* hexagonal NbTe2 [P6_3/mmc]: LDA electronic DOS in a window of about ±0.4 eV centered on the Fermi energy 0.676 states/eV per atom
* cubic CoSrBa2Se6 [Fm-3m]: BLYP magnetic moment 0.07 μB/atom
* rhombohedral GeSi7C2 [R3m], -0.5% biaxial strain in the (11-20) plane: SevenNet-0 (machine-learned potential) E_strain 0.495 meV atom⁻¹, mean in-plane stress (negative in compression) -0.977 GPa
* Au2Cu [Cmmm]: optB88-vdW (remark: doubtful: it includes the strain energy of another functional's geometry) total-energy difference E − E(ordered I4/mmm) 31.36 meV atom⁻¹
* MgCd3SeTe3 [P3m1]: M06-SX theoretical energy band gap 1.47 eV
* triclinic C14H4O12 [P-1]: SG4 harmonic average of the effective mass of holes over crystal directions 1.870 m0
* Pb4HfZr3S12 [Pm]: PBEsol formation enthalpy -1.18 eV per atom
* C14H24Sn2 [C2/m]: LDA (remark: doubtful: it includes the strain energy of another functional's geometry) formation enthalpy 0.02 eV per atom